DFT results

Compound & Space group & Case & Theory & Remark & Formation energy [eV] \\
\hline
TaNb2N3 & P-6m2 & neutral O interstitial, under +1.5% of biaxial strain in the (0001) plane, 24-atom cell, from the pure elements & SevenNet-l3i5 (machine-learned potential) & - & 1.41 \\
Ba2ZrTiO6 & Fm-3m & neutral O vacancy, 40-atom cell, from the pure elements & DFT (PBEsol) & - & 5.95 \\
ZnCdSSe & Pmm2 & neutral Cd self-interstitial (Cd_i), pure-element reservoirs, 32-atom supercell & DFT (PBE) & - & 2.66 \\
TeSe & P2 & neutral antisite Se on the Te sublattice (Se_Te) (next to 1 Se and 1 Te), Se-rich case, periodic cell with 24 atoms & r2SCAN+D3(BJ) & - & -0.02 \\
In2Ga6Se5S3 & P3m1 & neutral In-on-S antisite (site 2 of 3), 48-atom cell, from the pure elements & PET-OMat-S+D3(BJ) (machine-learned potential) & - & 2.92 \\
Ti3CN2 & P-3m1 & neutral Ti monovacancy (V_Ti) (next to 3 C and 3 N), pure-element reservoirs, 24-atom supercell & PET-OMAD-S (machine-learned potential) & - & 5.89 \\
Pt2YSi2 & P4/nmm & neutral antisite Si on the Pt sublattice (Si_Pt) (4-fold site), pure-element reservoirs, 30-atom supercell & SevenNet-0 (machine-learned potential) & - & 1.52 \\
Sr2BN2Br & R-3m & neutral N monovacancy (V_N), pure-element reservoirs, 24-atom supercell & DFT (PBE) & doubtful: it includes the strain energy of another functional's geometry & 4.03 \\